Computed values

At the DFT (PBEsol) level, V3PdCu (space group No. 107) ((001) biaxial strain, ε = -3%) shows a density of states within about 0.2 eV of the Fermi level of 0.900 states/eV per atom, an energy relative to the unstrained cell of 16.97 meV/atom and a mean in-plane stress, positive in tension of -6.412 GPa.

According to r2SCAN meta-GGA, Sr2NbN3 (space group No. 15) ((001) biaxial strain, ε = -1%) has an electron effective mass of 0.95 m_e.

At the r2SCAN meta-GGA level, Zr4IrZn3 (space group Pmmm) (remark: doubtful: it relaxed to a cell whose proportions differ from the given one's by over 8%) shows a lowest optical phonon at the zone centre (negative if imaginary) of 46.39 cm⁻¹.

According to SevenNet-l3i5 (machine-learned potential), NdScAs (space group I4/mmm) has a lowest optical phonon at the zone centre (negative if imaginary) of 68.99 cm⁻¹.